Calculated properties

Pt7La3Si4 (C2/m, no. 12) by r2SCAN -> optical absorption per unit volume of a small spherical particle in water between 400 and 700 nm 13 μm²/μm³, optical absorption per unit volume of a small spherical particle in water between 700 and 1350 nm 5.9 μm²/μm³